ZrV2C2 [Immm]
functional: PBEsol
θD from the mean sound velocity: 705.4 K

PbHgZnTe3 [I4mm], at 1 GPa
functional: r2SCAN
atomic volume: 28.5 Å³ per atom

Sr2Pd4Si3 [I-4m2]
functional: r2SCAN
formation energy: -0.70 eV/atom

CoPt3 [Pm-3m], +1% strain along [001], no Poisson relaxation
functional: PBEsol+DMFT
theoretical Eg: 0.00 eV

O [P42/mnm], at 4 GPa
functional: HSE06+D3
atomic volume: 13.6 Å³ per atom

cupric bromide [I-42d]
functional: r2SCAN
density of states within about 0.2 eV of the Fermi energy: 1.419 states/eV per atom

KRbCd2Ir2Cl12 [C2], +2% uniaxial strain along [100]
functional: PBEsol
remark: doubtful
harmonic average of the effective mass of holes over crystal directions: 2.880 m_e

LaSn [Cmcm], [100]–[010] shear strain: +4.5%
functional: HSE06
density of states within about 0.2 eV of the Fermi energy: 0.595 states/eV per atom
Fermi velocity averaged over the Fermi surface: 4.179 10⁵ m/s